[DD-r2SCANH] rhombohedral CaY2SnO6 (calcium yttrium tin oxide) (space group R3): calculated direct band gap = 6.738 eV
[MACE-MPA-0 (machine-learned potential)] cubic intermetallic AgLaYAl (space group F-43m): lowest zone-center optical phonon frequency (negative if imaginary) = 54.82 1/cm
[BEEF-vdW] monoclinic ordered CaOBr0.5Cl0.5 (space group C2/m): maximum zone-centre phonon frequency ω_max of the modelled cell = 823.5 1/cm
[DFT-HSE06] tetragonal LaIrSb (lanthanum iridium antimonide) (space group I4_1md): calculated energy gap = 0.00 eV
[DFT-HSE06] In3GaAs3Sb (space group R3m): calculated direct band gap = 0.341 eV
[r2SCAN0] ZnAl4As4Se (space group R3m): calculated energy gap = 3.04 eV
[DFT-PBEsol] Zn4Te3O (space group P-43m): ΔE_f = -0.48 eV atom⁻¹
[DFT-r2SCAN] tetragonal ordered Ga0.4Al0.6N (space group I4/mmm) (remark: without LO-TO splitting): ω_max(Γ) = 801 1/cm
[DFT-r2SCAN] BaGaSi (space group P-6m2): volume = 26.7 A^3/atom
[DFT-HSE06] monoclinic Ag2PbBr4 (silver lead bromide) (space group C2/m): calculated direct band gap = 3.628 eV, reciprocal of the direction-averaged inverse hole effective mass = 1.468 m_e
[DFT-r2SCAN] rhombohedral Rb4ZnAs2 (rubidium zinc arsenide) (space group R-3m): ΔE_f = -0.57 eV atom⁻¹
[DFT-r2SCAN] triclinic RbLi2InBr5Cl (space group P1) (remark: without LO-TO splitting): ω_max(Γ) = 282 1/cm